Calculated properties

AuCo$_4$Ta (space group F-43m); DFT-r2SCAN; states at Fermi level with spin-orbit coupling: 1.03 per eV per atom